Computed values

[DFT-PBE] Ir1 Pd1 Pt2 Si4 (Pm): mean density of states in a window of roughly ±0.2 eV centred on EF = 0.239 states/eV per atom